Computed values

Na2PdSe2 (Cmc21) by LDA (remark: doubtful: it includes the strain energy of another functional's geometry) => E_form -0.8 eV/atom
Re₃S₃Se₂Te (No. 156) by rev-vdW-DF2 => E_form -0.2 eV/atom
S₃Sb₂Sc₂Te₃ (No. 10) by rev-vdW-DF2 => E_form -0.9 eV/atom
copper(II) hexafluorozirconate (CuZrF₆) (No. 87) by PBEsol => E_form -2.9 eV/atom
LaPt (No. 194) by RPA@r2SCAN => E_form -1.1 eV/atom [measured: LaPt (Cmcm): formation enthalpy = -199 kJ/mol (298 K, high temperature calorimetry)]
GeSn₅Y₄ (No. 12) by r2SCAN => E_form -0.7 eV/atom
LaO₆V₂ (No. 12) by r2SCAN => E_form -3.0 eV/atom
As₂Sb₂Se₃Te₃ (No. 44) by r2SCAN => E_form 0.1 eV/atom
S₃SeZr₂ (No. 12) by rev-vdW-DF2 => E_form -1.6 eV/atom
PtRhV₂ (No. 65) by TPSS (remark: doubtful: it includes the strain energy of another functional's geometry) => E_form -0.5 eV/atom
PtSe (No. 166) by HSE06 (remark: doubtful: it includes the strain energy of another functional's geometry) => E_form -0.4 eV/atom
AlBa₃Sn₂Zn (No. 44) by PET-MAD-S 1.6 (machine-learned potential) => E_form -0.6 eV/atom
Bi₂CsKZn₂ (No. 164) by HSE06 => E_form -0.4 eV/atom
Ag₂CaI₄ (No. 12) by PBEsol => E_form -1.0 eV/atom
Al₄CuRh (No. 12) by rVV10 (remark: doubtful: it includes the strain energy of another functional's geometry) => E_form -0.4 eV/atom
CoIr₂NiSi₂ (No. 156) by r2SCAN => E_form -0.4 eV/atom